Simulation summary

When Rb2ErGaF6 (rubidium erbium gallium fluoride) (Fm-3m) (gap: G0W0) is calculated with derived from HSE06, and from the Bethe-Salpeter equation (on r²SCAN's bands, from G0W0's gap), with any spin-orbit correction, the lowest bright exciton energy (incl. any SOC shift) is 5.81 eV. We ran derived from HSE06, and from the Bethe-Salpeter equation (on r²SCAN's bands, from G0W0's gap), with any spin-orbit correction on Cl2F18In3P3Sn (P1) (gap: G0W0) and found that its lowest bright exciton energy (incl. any SOC shift) is 5.05 eV. We ran derived from HSE06+D3, and from the Bethe-Salpeter equation (on r²SCAN's bands, from G0W0's gap), with any spin-orbit correction on ordered Zr0.25Ti0.75O2 (I-42d) (gap: G0W0) and found that its lowest bright exciton energy (incl. any SOC shift) is 4.02 eV. We ran derived from HSE06, and from the Bethe-Salpeter equation (on r²SCAN's bands, from G0W0's gap), with any spin-orbit correction on O4SeSi (Pnma) (gap: G0W0) and found that its lowest bright exciton energy (incl. any SOC shift) is 5.25 eV. When KO2Sb (Pbcm) (gap: G0W0) is calculated with derived from HSE06, and from the Bethe-Salpeter equation (on r²SCAN's bands, from G0W0's gap), with any spin-orbit correction, the lowest bright exciton energy (incl. any SOC shift) is 3.68 eV. We ran derived from HSE06, and from the Bethe-Salpeter equation (on r²SCAN's bands, from G0W0's gap), with any spin-orbit correction on GeO6Ti2 (I41/amd) (gap: G0W0) and found that its lowest bright exciton energy (incl. any SOC shift) is 4.06 eV. We ran derived from HSE06+D3, and from the Bethe-Salpeter equation (on r²SCAN's bands, from G0W0's gap), with any spin-orbit correction on Ti3GeO8 (P-4m2) (gap: G0W0) and found that its lowest bright exciton energy (incl. any SOC shift) is 4.17 eV. We ran derived from HSE06, and from the Bethe-Salpeter equation (on r²SCAN's bands, from G0W0's gap), with any spin-orbit correction on Rb2ErCl5 (rubidium erbium chloride) (Pnma) and found that its lowest bright exciton energy (incl. any SOC shift) is 7.13 eV.